Simulation summary

Calculations on conduction electrons in Zn2Sn3O8 in #12 with r2SCAN+SOC yield a Seebeck coefficient α for a doping density of 1e+18/cm³ at 300 K of -314 μV K⁻¹, a Seebeck coefficient α for a doping density of 1e+19/cm³ at 300 K of -136 μV K⁻¹ and a Seebeck coefficient α for a doping density of 1e+20/cm³ at 300 K of -36 μV K⁻¹.
Calculations on conduction electrons in Sr3MgPdO6 in #167 with HSE06+SOC (remark: The electrons are so heavy that they may hop rather than move in bands, which the calculation assumes) yield a Seebeck coefficient α for a doping density of 1e+18/cm³ at 300 K of -819 μV K⁻¹, a Seebeck coefficient α for a doping density of 1e+19/cm³ at 300 K of -620 μV K⁻¹, a Seebeck coefficient α for a doping density of 1e+20/cm³ at 300 K of -423 μV K⁻¹ and a Seebeck coefficient α for a doping density of 1e+21/cm³ at 300 K of -230 μV K⁻¹.
With HSE06+SOC, we obtain for conduction electrons in HgCdS2 in #115 a Seebeck coefficient α for a doping density of 1e+18/cm³ at 300 K of -225 μV K⁻¹, a Seebeck coefficient α for a doping density of 1e+19/cm³ at 300 K of -78 μV K⁻¹ and a Seebeck coefficient α for a doping density of 1e+20/cm³ at 300 K of -22 μV K⁻¹.
With HSE06+SOC, we obtain for hole carriers in KNa2AuO2 in #58 (remark: The holes are so heavy that they may hop rather than move in bands, which the calculation assumes) a Seebeck coefficient α for a doping density of 1e+18/cm³ at 300 K of 785 μV K⁻¹, a Seebeck coefficient α for a doping density of 1e+19/cm³ at 300 K of 587 μV K⁻¹, a Seebeck coefficient α for a doping density of 1e+20/cm³ at 300 K of 388 μV K⁻¹ and a Seebeck coefficient α for a doping density of 1e+21/cm³ at 300 K of 192 μV K⁻¹.